Calculated properties

According to r2SCAN, KCa2(HPO4)(H2PO4)3·2H2O (space group P1, no. 1) has a conduction-band effective mass of 0.55 m0.